Calculated properties

organosilicate glass (SiCOH) in porous form (methyl:Si = 2:3, cell formula Si27C18O45H54), reaction Si-CH3 + H2S → Si-SH + CH4 of one molecule with one Si-CH3 bond, lowest found in a search over such bonds
functional: r2SCAN+rVV10
remark: barely checked against measurements; the glass is a bond-switching model; probably about 0.2 eV too low, to judge by coupled cluster on molecules
transition-state energy (relative to the free gas and the empty glass): 2.05 eV

α-cristobalite SiO2(101) slab with 4.9 single Si–OH groups per square nanometer of surface, reaction O-Si(SiCl3)Cl2* + H2 → O-SiH(SiCl3)Cl* + HCl (co-reactant's ligand exchange; following O-H* + Si2Cl6 → O-Si(SiCl3)Cl2* + HCl; the grafted Si is bonded to one O of the surface; SiCl3 = trichlorosilyl), 1.63 nm² cell
functional: rev-vdW-DF2//r2SCAN+rVV10
remark: not checked against measurements
adsorption energy before reaction (negative if bound): -0.08 eV
reaction energy (from the separated reactants to the separated products): 0.96 eV
reaction energy (from the separated reactants to the adsorbed products, before desorption): 0.73 eV
desorption energy of the gaseous product: 0.23 eV

MoP [P-6m2], free-standing 0.65 nm thick (11-20) film, 4 atomic layers, with 5.6 N atoms/nm² adsorbed in an ordered layer on the top face
functional: PBEsol on rescaled r2SCAN geometries
remark: functionals differ widely on its moments
density of states at the Fermi level (per atom of the conductor): 0.983 states/(eV atom)

hydroxylated monoclinic HfO2(-111), with 2.3 terminal OH and 2.3 bridging OH per nm², band of the Si-H stretch of SiH bonded to Hf and two O (one mode per cell) at the reacting site after the step O-H* + SiH3(NSi2H6) → O-SiH3* + disilazane, 1.3 nm² cell
functional: rev-vdW-DF2
remark: such values missed their lab check in r2SCAN+rVV10; the product may have lower forms
harmonic wavenumber: 2120 cm-1

interstitial hydrogen near the interface between amorphous La2O3 and the underlying amorphous SiO2, 3.0 Å into the amorphous La2O3 from interface 2, bonded to 1 La + 1 O at charge +1, bonded to 3 La at charge -1
functional: hybrid DFT (HSE06)
remark: one site in one model; the H stays a proton, with its electrons on the stack's own atoms; not converged with the cell's size; its depth differs with its charge; this method missed its lab check
effective correlation energy U (charge 0): -3.22 eV

one additional La atom in an amorphous SiOₓ network with x = 1.75, charge +1, mean over cells
functional: DFT (r2SCAN)
remark: the glass is a bond-switching model
net spin moment (at the transition state of migration): 0.0 μB
distance from La to its nearest atom (at the transition state of migration): 2.15 Å
strain energy of the glass (at the transition state of migration): 6.10 eV

IrSi [Pnma], substitutional Ti on the Ir site
functional: PBEsol on r2SCAN geometries
remark: not checked against measurements
solution energy (against bulk Ti and bulk Ir): -0.05 eV

reaction Rh(hfac)(CO)2* → Rh(CF3C(O)CC(CF3)O)(CO)2* + H* on Rh(211) precovered with 10.1 H per nm², 1.78 nm² cell, hfac: hexafluoroacetylacetonate
functional: harmonic transition-state theory on RPBE//rev-vdW-DF2
remark: the barrier may be far too high, as the path may not begin at the reactant's lowest pose; may be too fast, as any rise to the separated fragments isn't counted
log10 of the reaction probability per collision from the gas (300 °C, if the layer doesn't block it): -14.9

(001) facet of monoclinic ZrO2 hydroxylated to 7.5 bridging OH sites per nm², band of the umbrella of CH3 bonded to Si (3 modes per cell) at the reacting site after the step O-H* + SiMe3(NMe2) → O-SiMe3* + HNMe2, 1.1 nm² cell
functional: rev-vdW-DF2
remark: not checked against measurements; the product may have lower forms
infrared intensity (per cell, field normal to the surface): 16 km/mol

amorphous Ga-Zn mixed oxide with a molar Ga-to-Zn ratio of 1:1, O atom (bonded to 1 Ga and 2 Zn; 3.74 Å from the defect) at interstitial H (charge -1; as H on metal; nearest metals Ga at 1.5 Å, Zn at 2.1 Å, Ga at 2.7 Å, Zn at 2.9 Å and Ga at 3.1 Å)
functional: DFT (r2SCAN)
remark: such values missed their lab check; a learned potential made the glass; usually not the lowest form at this charge; includes a lasting rearrangement of the glass
quadrupole coupling C_Q of ¹⁷O: 5.02 MHz
field-gradient asymmetry η: 0.16

Cl/Au(100) with 17.8 Cl atoms nm⁻² adsorbed on the originally clean surface, removal of one surface atom as AuCl2(g), 1.34 nm² cell
functional: rev-vdW-DF2//r2SCAN+rVV10
remark: not checked against measurements; a lower structure may exist; a rebuilt layer, which a real surface needn't reach; an upper bound
removal energy (at the easiest site found, with any ligands taken from the surface): 1.46 eV

aqueous PAA + HF oxidation of the Si–Ge bond of SiH2(GeH3)–GeH3, a SiGe cluster model, 3 further explicit waters, etchant at 1 mol/L, its parts already together, an alternative to the lowest path found, multistep oxidation
functional: LC-ωPBE-D3(BJ)/SMD//B3LYP-D4
remark: this method missed its lab check; rough, as a constrained structure stands in for a saddle; ωB97M-V's barriers for Ge and SiGe are far above those from measured etch rates
Gibbs energy barrier at 25 °C (largest rise from the reactants or any minimum reached first): 136.4 kJ/mol